First-principles data

Formula & Space group & Theory & Calculated band gap [eV] & lab value \\
\hline
AgCu3Se3 & R-3 & hybrid DFT (HSE06) & 0.0 & - \\
Fe$_{2}$Co$_{3}$Ga & P$\bar{3}$m1, trigonal & DFT (r2SCAN) & 0.0 & - \\
AgZn$_{2}$BO$_{4}$ & I$\bar{4}$2m, tetragonal & r2SCANh & 1.8 & - \\
ferroelectric LiTaO$_{3}$ & R3c, rhombohedral & G0W0 with spin-orbit coupling & 5.8 & band gap = 4.7 eV \\